Computed values

rock-salt MgO, Nb_Mg center, charge +2, spin 1/2, about D4h symmetry, nucleus: O with 6 Mg at 2.05 to 2.12 Å, 4.7 Å from the atom with the most spin, mean of 8 alike | r2SCAN on HSE06 geometries (remark: in a test radical the isotropic part was over 25% off the all-electron value) | ¹⁷O A_iso -0.89 MHz | electron–nuclear dipolar coupling constant T for ¹⁷O (A∥ = A_iso + 2T) -0.26 MHz
S-substituted BAs (F-43m, 1.56% S occupancy on the As site, 5.7×10²⁰ cm⁻³), periodic neutral impurities, r2SCAN lattice of the undoped host, spin-orbit coupling neglected | HSE06 on r2SCAN geometries (remark: this method missed its lab check) | calculated energy gap change due to doping, between the band edges of host character -0.040 eV
Si(110):H (1 H per top Si) + 3.2 HF/nm², recoil ejection of SiF3 from the surface, outward momentum normal to the surface imparted to the entire SiF3 moiety, attached via 1 Si–Si bond with its Si lying 0.97 Å beneath the topmost atom, 1.25 nm² simulation cell, 0 K | r²SCAN (remark: this method missed its lab check on differences between elements' cohesive energies) | unrelaxed removal energy of neutral SiF3 (all atoms fixed) 3.24 eV
the reaction H2O* → OH* + H* on Mo(110) precovered with 1.1 PhMe per nm², 1.75 nm² cell | r2SCAN+rVV10//rev-vdW-DF2 (remark: the same calculation in rev-vdW-DF2 missed its lab check on clean surfaces' barriers; the clean surface's cell may differ in width) | ΔE_a,app (covered − clean), with gas-phase reference states 0.08 eV